Computed values

When bis(tert-butylimido)bis(dimethylamido)molybdenum adsorbed on a full inhibitor layer of 3-hexyne (bound by hexyne → C6H9* + ½ H2; 3.4 per nm²) on bare W(110) (1.48 nm² cell) is calculated with optB88-vdW//r2SCAN+rVV10 (remark: not checked against measurements; its electronic state is in doubt), the molecular adsorption energy (negative if bound) is -1.08 eV.

When PH3 adsorbed on amorphous HfO2 with 6.7 OH per nm² (1.19 nm² cell) is calculated with HSE06-D3(BJ)//r2SCAN+rVV10 (remark: not checked against measurements; one patch of a glass that a learned potential made), the molecular adsorption energy (negative if bound) is -0.70 eV.